Calculated properties

Formula; System; Functional; r(Al-N), bond formed, in the product geometry [Å]; r(C-Ga), bond formed, in the product geometry [Å]
clean GaN (10-10); "reaction Al(CH3)3(g) → Al(CH3)2* + CH3* (dissociative adsorption; Al(CH3)2 goes to the N atom and CH3 to the Ga atom) at two bonded surface atoms (bare Ga and bare N), 1.32 nm² cell"; r2SCAN+rVV10; 1.84; 1.97